Simulation summary

titanium(IV) selenide [R$\bar{3}$m, rhombohedral] was studied in r²SCAN+rVV10, where its exfoliation energy equals 13.5 meV/Å^2, its E$_{exfoliation}$ equals 49 meV atom⁻¹, its exfoliation energy for a more favorable stacking order equals 21.8 meV/Å^2, its Fermi-level DOS of the isolated layer equals 0.21 per eV per atom and its valence–conduction band overlap in the monolayer equals 0.24 eV.

Within r²SCAN+rVV10, CaPb3Br8 [R-3m] is found to have an exfoliation energy of 10.6 meV/Å^2, an E$_{exfoliation}$ of 59 meV atom⁻¹ and a monolayer ionization energy of 7.26 eV.

Within r²SCAN+rVV10, RuBr$_{2}$F [Immm, orthorhombic] is found to have an exfoliation energy of 16.7 meV/Å^2, an E$_{exfoliation}$ of 61 meV atom⁻¹, a Fermi-level DOS of the isolated layer of 0.57 per eV per atom and a monolayer work function of 5.46 eV.

NbTeSe [R3m, rhombohedral] was studied in r²SCAN+rVV10, where its exfoliation energy equals 23.6 meV/Å^2, its E$_{exfoliation}$ equals 88 meV atom⁻¹, its electrostatic potential step across the monolayer equals 0.39 eV, its single-layer total magnetization equals 0.98 μB per formula unit and its layer height h from lowest to highest nucleus equals 3.49 Å.

Within r²SCAN+rVV10, HfBi [Pmmn, orthorhombic] is found to have an exfoliation energy of 29.0 meV/Å^2, an E$_{exfoliation}$ of 99 meV atom⁻¹, a Fermi-level DOS of the isolated layer of 0.34 per eV per atom, a monolayer work function of 4.20 eV and a layer height h from lowest to highest nucleus of 4.75 Å.

RbPaOBr$_{4}$ [C2/m, monoclinic] was studied in r²SCAN+rVV10, where its exfoliation energy equals 12.3 meV/Å^2, its E$_{exfoliation}$ equals 60 meV atom⁻¹, its monolayer ionization energy equals 7.76 eV and its electron affinity E$_{EA}$ of the free-standing monolayer equals 5.14 eV.

tantalum(IV) selenide [R$\bar{3}$m, rhombohedral] was studied in r²SCAN+rVV10, where its exfoliation energy equals 22.6 meV/Å^2, its E$_{exfoliation}$ equals 79 meV atom⁻¹, its exfoliation energy for a more favorable stacking order equals 24.2 meV/Å^2, its Fermi-level DOS of the isolated layer equals 0.57 per eV per atom and its monolayer work function equals 4.78 eV.